First-principles data

With SevenNet-0 (machine-learned potential), we obtain for Ag3TeSeS2F (Cm) (remark: doubtful: the cell and its end members may not have kept one structure) an energy of mixing from Ag3TeS3F and Ag3TeSe3F in the R3m structure of 1.513 meV/atom.